DFT results

According to r²SCAN+rVV10 shifted to the HSE06 gap, K2ZnSbH (space group P21/m) has a calculated E_onset − Eg of 0.05 eV, a threshold energy for direct absorption of 10 per micrometer of 2.47 eV, a coefficient of direct absorption for 589 nm light of 0.00 per μm and a maximum theoretical PV efficiency for a 0.5-micrometer-thick absorber (direct absorption only) of 13.8 %.

According to r²SCAN+rVV10 shifted to the HSE06 gap, orthorhombic Ca3PbTe4 (space group No. 47) has a calculated E_onset − Eg of 0.00 eV, a threshold energy for direct absorption of 10 per micrometer of 2.26 eV, a coefficient of direct absorption for 589 nm light of 0.00 per μm and a maximum theoretical PV efficiency for a 0.5-micrometer-thick absorber (direct absorption only) of 19.7 %.

According to r²SCAN+rVV10 shifted to the HSE06 gap, tetragonal LaTaS4 (space group No. 141) has a calculated E_onset − Eg of 0.49 eV, a threshold energy for direct absorption of 10 per micrometer of 3.32 eV, a coefficient of direct absorption for 589 nm light of 0.00 per μm and a maximum theoretical PV efficiency for a 0.5-micrometer-thick absorber (direct absorption only) of 4.3 %.

According to r²SCAN shifted to the HSE06 gap, orthorhombic Pb2PdO6 (space group No. 58) has a calculated E_onset − Eg of 0.80 eV, a threshold energy for direct absorption of 10 per micrometer of 2.99 eV, a coefficient of direct absorption for 589 nm light of 0.42 per μm and a maximum theoretical PV efficiency for a 0.5-micrometer-thick absorber (direct absorption only) of 11.5 %.

At the r²SCAN+rVV10 shifted to the HSE06 gap level, monoclinic RbIn2PaBr8 (space group No. 10) shows a calculated E_onset − Eg of 0.28 eV, a threshold energy for direct absorption of 10 per micrometer of 2.02 eV, a coefficient of direct absorption for 589 nm light of 11 per μm and a maximum theoretical PV efficiency for a 0.5-micrometer-thick absorber (direct absorption only) of 21.1 %.

According to r²SCAN+rVV10 shifted to the HSE06 gap, orthorhombic BaCeCuTeS2 (space group No. 63) has a calculated E_onset − Eg of 1.16 eV, a threshold energy for direct absorption of 10 per micrometer of 3.69 eV, a coefficient of direct absorption for 589 nm light of 0.24 per μm and a maximum theoretical PV efficiency for a 0.5-micrometer-thick absorber (direct absorption only) of 8.5 %.

At the r²SCAN shifted to the HSE06 gap level, CoRhTiSe4 (space group Cm) shows a calculated E_onset − Eg of 0.16 eV, a threshold energy for direct absorption of 10 per micrometer of 1.06 eV, a coefficient of direct absorption for 589 nm light of 50 per μm and a maximum theoretical PV efficiency for a 0.5-micrometer-thick absorber (direct absorption only) of 17.8 %.

According to r²SCAN+rVV10 shifted to the HSE06 gap, orthorhombic Ba3SnS4 (space group No. 25) has a calculated E_onset − Eg of 0.01 eV, a threshold energy for direct absorption of 10 per micrometer of 3.05 eV, a coefficient of direct absorption for 589 nm light of 4.5 per μm and a maximum theoretical PV efficiency for a 0.5-micrometer-thick absorber (direct absorption only) of 32.3 %.

At the r²SCAN+rVV10 shifted to the HSE06 gap level, orthorhombic Fr2Sb3 (space group No. 69) shows a calculated E_onset − Eg of 0.16 eV, a threshold energy for direct absorption of 10 per micrometer of 1.16 eV, a coefficient of direct absorption for 589 nm light of 2.1 per μm and a maximum theoretical PV efficiency for a 0.5-micrometer-thick absorber (direct absorption only) of 17.2 %.

According to r²SCAN+rVV10 shifted to the HSE06 gap, monoclinic K2NdPmTe4 (space group No. 10) (remark: 4f levels left out) has a calculated E_onset − Eg of 0.76 eV, a threshold energy for direct absorption of 10 per micrometer of 2.75 eV, a coefficient of direct absorption for 589 nm light of 0.00 per μm and a maximum theoretical PV efficiency for a 0.5-micrometer-thick absorber (direct absorption only) of 6.9 %.

According to r²SCAN shifted to the HSE06 gap+SOC, tetragonal Tl4HgCl4 (space group No. 87) has a calculated E_onset − Eg of 0.23 eV, a threshold energy for direct absorption of 10 per micrometer of 2.94 eV, a coefficient of direct absorption for 589 nm light of 0.00 per μm and a maximum theoretical PV efficiency for a 0.5-micrometer-thick absorber (direct absorption only) of 10.1 %.

At the r²SCAN+rVV10 shifted to the HSE06 gap level, Rb2Li2CeS4 (space group C2/m) shows a calculated E_onset − Eg of 0.39 eV, a threshold energy for direct absorption of 10 per micrometer of 2.87 eV, a coefficient of direct absorption for 589 nm light of 0.00 per μm and a maximum theoretical PV efficiency for a 0.5-micrometer-thick absorber (direct absorption only) of 9.0 %.